TiCrRuGa (No. 216) / DFT (r2SCAN) / lightness in the CIE L*a*b* color space 76 / a* (CIELAB colour) 5 / b* (CIELAB color) -2 / CIELAB chroma C* 5
BaBi2Ga2O7 (No. 5) / DFT (r2SCAN) / electron effective mass m* 0.97 m_e
Mn7PtN2 (No. 123) / DFT (r2SCAN) / volume 12.6 A^3/atom
Eu2GaI (No. 11) / r2SCAN+rVV10 / shortest Ga–Ga distance 2.67 Å / Eu–Ga nearest-neighbor distance 3.10 Å / Eu–I nearest-neighbor distance 3.34 Å
Ca6As2PS (No. 14) / r2SCAN+rVV10 / volume 27.2 A^3/atom
Rb4U3SnS12 (No. 229) / r2SCAN+rVV10 shifted to the HSE06 gap / direct absorption coefficient at 589 nm 46 per μm / η_max of an ideal 0.5 μm thick solar cell (direct transitions only) 31.2 %
Mg2MnNbO6 (No. 1) / r2SCAN+U / occupation n_3d per Mn atom 4.9 / occupied Mn 3d band centre relative to the VBM -3.63 eV / occupation n_4d per Nb atom 2.5 / occupied Nb 4d band centre relative to the VBM -4.73 eV / occupation n_2p per O atom 5.1 / occupied O 2p band centre relative to the VBM -3.22 eV
Ce4Pa3UN8 (No. 166) / DFT (r2SCAN) / Ce 5d contribution to N(EF) in states per eV per Ce atom 0.36 / Ce 4f contribution to N(EF) in states per eV per Ce atom 0.89 / Pa 6d contribution to N(EF) in states per eV per Pa atom 0.27 / Pa 5f contribution to N(EF) in states per eV per Pa atom 0.67 / U 6d contribution to N(EF) in states per eV per U atom 0.24 / U 5f contribution to N(EF) in states per eV per U atom 1.57
Mg3AuBi (No. 11) / DFT (r2SCAN) / occupation n_5d per Au atom 9.8 / gold 5d band centre (filled states only, Fermi level at zero) -5.34 eV / occupation n_6s per Bi atom 1.9 / bismuth 6s band centre (filled states only, Fermi level at zero) -11.50 eV / occupation n_6p per Bi atom 4.7 / bismuth 6p band centre (filled states only, Fermi level at zero) -3.00 eV
MnZrO3 (No. 161) / r2SCAN+U / total magnetic moment per atom 0.00 Bohr magnetons per atom
CuMn4PaS8 (No. 160) / DFT (r2SCAN) / Cu–S nearest-neighbor distance 2.30 Å / Mn–S nearest-neighbor distance 2.36 Å / Pa–S nearest-neighbor distance 2.64 Å
YZn6Ga2 (No. 123) / DFT (r2SCAN) / Y 4d contribution to N(EF) in states per eV per Y atom 0.47 / Zn 3d contribution to N(EF) in states per eV per Zn atom 0.007 / Ga 4s contribution to N(EF) in states per eV per Ga atom 0.069 / Ga 4p contribution to N(EF) in states per eV per Ga atom 0.19
Ta3VMo8 (No. 71) / DFT (r2SCAN) / Drude plasma frequency 6.32 eV / Fermi velocity vF (rms) 7.81 ×10⁵ m/s / ρ0λ product 10.2 ×10⁻¹⁶ Ω m² / smallest intraband plasma frequency 6.09 eV / max. plasma freq. 6.46 eV / ρ0λ along the best axis 9.86 ×10⁻¹⁶ Ω m²
ZrF (No. 166) / r2SCAN+rVV10 / bulk elastic modulus 62 GPa
Ti3Rh5 (No. 65) / DFT (r2SCAN) / ε2^inter(0.5 eV) 60 / ε2^inter(0.75 eV) 43 / ε2^inter(1 eV) 46 / ε2^inter(1.25 eV) 35 / ε2^inter(1.5 eV) 30 / ε2^inter(2 eV) 29
Na2TlAgCl6 (R3) / hybrid DFT (HSE06) / calculated minimum direct band gap 1.99 eV / calculated band gap with SOC 1.97 eV / calculated lowest direct energy gap with spin–orbit effects 1.97 eV
CaNiO(AsO4) (No. 19) / hybrid DFT (HSE06) / calculated E_gap 1.85 eV
Ca2MgCu4Si3 (No. 115) / DFT (r2SCAN) / mean Bader effective charge QB of Ca 1.39 e / mean Bader effective charge QB of Mg 1.51 e / mean Bader effective charge QB of Cu -0.65 e / mean Bader effective charge QB of Si -0.56 e
Y4RuCu2In (R-3m) / DFT (r2SCAN) / λ at the reflectance dip 450 nm / reflectance at the dip minimum 41 %
Zn17Al2 (No. 166) / DFT (r2SCAN) / ε2^inter(3 eV) 8.4 / ε2^inter(5 eV) 1.9
VAl8 (No. 139) / DFT (r2SCAN) / mean Bader effective charge QB of V 0.27 e / mean Bader effective charge QB of Al -0.03 e
Rb6H4Se (No. 63) / r2SCAN+rVV10 / ⟨V_Bader⟩(Rb) 32.0 Å3 / ⟨V_Bader⟩(H) 21.3 Å3 / ⟨V_Bader⟩(Se) 50.2 Å3
FrKAu2 (No. 38) / DFT (r2SCAN) / volume 37.6 A^3/atom
SrIrAl5 (No. 123) / DFT (r2SCAN) / ε2^inter(3 eV) 13 / ε2^inter(5 eV) 11